| Formula | Case | Method | Remark | Core-level Zr 3d5/2 binding energy (from the vacuum level of the adsorbate-free surface, calibrated to one measured line) [eV] |
|---|---|---|---|---|
| bare monoclinic ZrO2(-111) | surface Zr atom (bonded to 6 O, and to O of the adsorbate; 1.4 Å below the adsorbate-free surface's top heavy atom) beside adsorbed atomic O, coverage 0.75 per nm² | HSE06 ΔSCF on r2SCAN+rVV10 geometries | its lab check passed, but had no case like this; its calibration, in a metal, may not carry over; less sure for a transition metal in a compound | 187.03 |